Formula  Space group  Case  Theory  Remark  Result
ZrTaPd6  P63/mmc  (10-11) surface  r²SCAN  -  surface energy 1.93 J/m2
HgSnF6  R-3, #148  -  r2SCAN+rVV10  -  density 6.20 g/cm³; energy above competing phases -23 meV/atom; cohesive energy 3.52 eV/atom
HgZn7Sb16F64  C2/m, #12  -  rev-vdW-DF2  -  net magnetic moment 0.00 μB/atom
Cu2Ti5O11  P-1  -  r2SCAN+U  -  bulk modulus 67 GPa
GeSeS  P21/c, #14  -  DD-r2SCANH with spin-orbit coupling  -  calculated band gap 3.33 eV
LuZrN2  Pmma, #51  -  GGA-PBEsol  -  shear modulus 161 GPa; Young's modulus 390 GPa
ScInP2  P3m1, #156  neutral vacant In site  r2SCAN+rVV10  -  change of the net moment by a vacancy 0.00 μB
Ir2CuP2Br  I4/mmm, #139  -  r²SCAN  -  formation energy -0.48 eV/atom
AuP5O13  Cc  -  r2SCAN+rVV10  -  volume 12.8 Å³/atom
AlCrO3  R-3, #148  -  r²SCAN  -  largest atomic moment 2.38 μB; magnetisation 0.00 T; lead of parallel spins over the best other order -97 meV per magnetic atom
LiAlC(110) surface  F-43m, #216  -  r2SCAN+rVV10  -  surface energy 1.77 J/m2
MnFeOsIr  P21/m  -  r²SCAN  -  volume 13.2 Å³/atom
MoB6O12  R-3  (12-32) surface  HSE06, as a correction to r2SCAN+rVV10  -  ionisation energy by HSE06 8.47 eV; electron affinity by HSE06 at the most stable face 4.59 eV
Nd2As3Se2  C2/m, #12  -  r2SCAN+rVV10  4f moments left out  net magnetic moment 0.00 μB/atom
Tl4HfS4  P-1, #2  -  r2SCAN+rVV10  -  net magnetic moment 0.00 μB/atom
Ru22H3  P21/m, #11  -  r²SCAN  -  formation energy 0.07 eV/atom